Within DFT (r2SCAN), CeCmO$_{4}$ in P4/mmm, No. 123 is found to have a formation energy per atom of -3.36 eV atom⁻¹. Within DFT (r2SCAN), LaTiNbO$_{6}$ in P2$_{1}$2$_{1}$2$_{1}$, No. 19 is found to have a formation energy per atom of -3.39 eV atom⁻¹. Within DFT (r2SCAN), BeIn$_{2}$SiO$_{6}$ in P2$_{1}$/c, No. 14 is found to have a formation energy per atom of -2.38 eV atom⁻¹. Within DFT (r2SCAN), Y$_{4}$InTe$_{3}$ in Pm$\bar{3}$m, No. 221 is found to have a formation energy per atom of -1.33 eV atom⁻¹. SrCuGa in P2$_{1}$3, No. 198 was studied in DFT (r2SCAN), where its formation energy per atom equals -0.34 eV atom⁻¹. Within DFT (r2SCAN), LiAl$_{3}$ in P6$_{3}$/mmc, No. 194 is found to have a formation energy per atom of -0.06 eV atom⁻¹. Within DFT (r2SCAN), Y$_{8}$AgSc$_{7}$O$_{16}$(O$_{2}$)$_{8}$ in Cm, No. 8 is found to have a formation energy per atom of -2.94 eV atom⁻¹. Within DFT (r2SCAN), Ce2Ni4Al3 in Cmce is found to have a formation energy per atom of -0.51 eV atom⁻¹. Within HSE06+D3, CsAl$_{3}$Sb$_{2}$Te$_{2}$ in I$\bar{4}$m2, No. 119 is found to have a formation energy per atom of -0.54 eV atom⁻¹. Cu₃₁SmCa₁₅SrO₆₄ in P1 was studied in r2SCAN+U, where its formation energy per atom equals -1.52 eV atom⁻¹. BiHf$_{2}$Ti$_{9}$O$_{24}$ in P2, No. 3 was studied in hybrid DFT (HSE06), where its formation energy per atom equals -3.03 eV atom⁻¹. thallium uranate (Tl$_{2}$UO$_{4}$) in Cmce, No. 64 was studied in DFT (r2SCAN), where its formation energy per atom equals -2.27 eV atom⁻¹. AgIn$_{8}$Al$_{7}$O$_{24}$ in P$\bar{6}$m2, No. 187 was studied in HSEsol, where its formation energy per atom equals -2.22 eV atom⁻¹. LiCuAl$_{2}$Se$_{2}$S$_{2}$ in C2, No. 5 was studied in hybrid DFT (HSE06), where its formation energy per atom equals -1.11 eV atom⁻¹. Cu$_{3}$WAsSe$_{3}$ in I$\bar{4}$3m, No. 217 (no spin) was studied in DFT (r2SCAN), where its formation energy per atom equals -0.29 eV atom⁻¹. LaYAl$_{2}$O$_{6}$ in Pbcm, No. 57 was studied in DFT (r2SCAN), where its formation energy per atom equals -3.60 eV atom⁻¹. Within DFT-PBEsol, TaNbC2 in P4/nmm is found to have a formation energy per atom of -0.65 eV atom⁻¹. Within DFT (r2SCAN), BeGeN$_{2}$ in Pbam, No. 55 is found to have a formation energy per atom of -0.76 eV atom⁻¹. Mo2O5(SO4) in P-1 was studied in HSE06+D3, where its formation energy per atom equals -1.58 eV atom⁻¹. Within r2SCAN+rVV10, Na3Ti8B18 in P-6m2 is found to have a formation energy per atom of -0.90 eV atom⁻¹. Within DFT (r2SCAN), La2Sc5Zr3C2N8 in Cm is found to have a formation energy per atom of -1.69 eV atom⁻¹. ZnAu$_{2}$O$_{4}$ in C2/m, No. 12 was studied in HSEsol, where its formation energy per atom equals -0.49 eV atom⁻¹. Within DFT (r2SCAN), SrBPO5 in P3121 is found to have a formation energy per atom of -2.91 eV atom⁻¹. zinc metagermanate (ZnGeO$_{3}$) in P4/mbm, No. 127 was studied in r2SCAN+rVV10, where its formation energy per atom equals -1.65 eV atom⁻¹. When Si3N4 (β, P63) is measured, the formation enthalpy is -852 kJ/mol. Within DFT (r2SCAN), silicon nitride (Si$_{3}$N$_{4}$) in C2/m, No. 12 is found to have a formation energy per atom of -1.15 eV atom⁻¹. TaRu$_{8}$Rh$_{19}$ in P3m1, No. 156 was studied in DFT (r2SCAN), where its formation energy per atom equals -0.08 eV atom⁻¹. When GaAsO4 (P3121) is measured, the formation enthalpy is -240.6 kcal/mol, or -1.739 eV/atom (298 K). alpha-quartz-type gallium arsenate in P3$_{1}$21, No. 152 was studied in r2SCAN+rVV10, where its formation energy per atom equals -1.69 eV atom⁻¹. Within DFT (r2SCAN), Ta16Ni47 in I4/mmm (no spin) is found to have a formation energy per atom of -0.32 eV atom⁻¹. SnOF$_{2}$ in Pnma, No. 62 was studied in r2SCAN+rVV10, where its formation energy per atom equals -2.33 eV atom⁻¹. Within r2SCAN+U, Cu$_{5}$GaGe$_{5}$BO$_{18}$ in P1, No. 1 is found to have a formation energy per atom of -1.53 eV atom⁻¹. CsTlCuVTe4 in Cc was studied in r2SCAN+rVV10, where its formation energy per atom equals -0.53 eV atom⁻¹. Within r2SCAN+U, Ce$_{3}$(PO$_{4}$)$_{4}$ in P3$_{2}$21, No. 154 (no spin) is found to have a formation energy per atom of -2.98 eV atom⁻¹.